## Ga4 Mg3 Pt17 [Pmmm, #47], (321) slab
r2SCAN meta-GGA results
work function: 4.9 eV